DFT results

one additional He atom incorporated in an amorphous Ti37Al27C36 matrix, mean over cells
functional: r2SCAN
remark: not checked against measurements; a site's energy may be too low, if the glass itself settled; a cell of the glass isn't fully settled; a most stable site has a host atom moved to another place, and a lower one may have been missed; a learned potential made the glass
zero-point correction to the solution energy at the most stable site (from He gas): 0.09 eV

one additional H atom incorporated in an amorphous Ru72B28 matrix, mean over cells
functional: r2SCAN
remark: this method missed its lab check on diffusion barriers; a learned potential made the glass
zero-point vibrational correction to the heat of solution at the most favorable site, from H2 gas: 0.01 eV
ZPE correction to E_perm from H2 gas: 0.06 eV
ΔE_ZPE for the activation energy of diffusion: 0.05 eV